Simulation summary

LDA gives the (11-20) surface of RbLiPbCl6 (P312) (6.6 Å film) (remark: doubtful: it includes the strain energy of another functional's geometry) a surface energy of 0.20 J m-2.
r²SCAN predicts that the (110) surface of Cu8As (I4/mmm) (10.8 Å film) has a surface energy of 1.77 J m-2.